C8H7KS2 (P2_1/c)
functional: r2SCAN+rVV10 shifted to the HSE06 gap
long-wavelength refractive index: 1.89
high-frequency dielectric constant: 3.58
n(589 nm): 2.00
long-wavelength Δn: 0.253
optical birefringence at 589 nm: 0.325
Abbe value: 8.8

Y3Ga2Al3 (Cmcm)
functional: r2SCAN meta-GGA
avg. Bader vol. (Y): 17.5 Å³
avg. Bader vol. (Ga): 28.7 Å³
avg. Bader vol. (Al): 20.8 Å³